Computed values

Compound & Space group & System & Theory & Remark & Result \\
\hline
Fe$_4$Co$_8$GaSi$_3$ & #166 & - & r2SCAN & - & shear modulus 119 GPa; Young's modulus 305 GPa \\
NaAg$_3$O$_2$ & #72 & - & DD-r2SCANH with spin-orbit coupling & - & theoretical band gap 2.04 eV \\
BaLa$_2$O$_2$ & #139 & no spin & r2SCAN & - & formation energy -2.41 eV per atom \\
Fe3AlSi2 & P4/mmm & - & r2SCAN & - & net magnetic moment 0.00 μB per atom \\
Mg2In7 & P-31m & (10-10) surface & r2SCAN & - & work function 3.94 eV \\
Mg$_2$NbN$_3$ & #36 & - & HSE06 & - & theoretical least direct gap 3.96 eV; theoretical band gap with spin-orbit coupling 3.79 eV \\
La2SnO5 & P21/c & - & HSE06 & - & theoretical least direct gap 3.38 eV; theoretical band gap with spin-orbit coupling 3.36 eV \\
Ni$_5$Zn$_2$Si & #139 & - & r2SCAN, for the best-conducting or the mean polarisation & above a zero of ε1 at 3.60 eV that is too damped to count & energy of the lowest plasmon for the best-conducting or the mean polarisation 16.48 eV \\